DFT results

| Formula | Space group | Theory | V/N [Å3/atom] |
|---|---|---|---|
| hexagonal SrAgSi | No. 194 | HISS | 25.5 |